Within PBE0-D3(BJ)/SMD//B3LYP-D4 with no outer waters and a literature proton hydration energy, the aqueous-phase ligand substitution step [HfCl(OH)₅]²⁻ + H⁺ + Cl⁻ ⇄ [HfCl₂(OH)₄]²⁻ + H₂O (remark: not checked against measurements, and ωB97M-V/SMD's mean absolute error on binding constants is 8.1 log units) is found to have a base-10 logarithm of the equilibrium constant at 25 °C of 15.0.

The band of the symmetric Hf-O stretch of O bonded to two Hf (mixed with the skeletal bend at Hf bonded to three Cl and two O; one mode per cell) at the reacting site after the step Hf-O-H* + HfCl4 → Hf-O-HfCl3* + HCl (earlier: HfCl4 binds at O-H and loses Cl as HCl, then H2O replaces the grafted group's Cl with OH, releasing HCl (three times)) on low-cristobalite SiO₂(101) (single-silanol coverage: 4.9 nm⁻²) (cell area 1.6 nm²) was studied in rev-vdW-DF2 (remark: the product may have lower forms), where its mean length of the bonds involved in the stretch equals 1.964 Å.